Task: estimate the HSE06 hybrid DFT result for Fr3Y2LuS6 [C2/m].
Answer: elastic Debye temperature 232.6 K

Task: estimate the DFT (PBEsol) result for Hf3TaSiC [Aem2].
Answer: elastic Debye temperature 397.7 K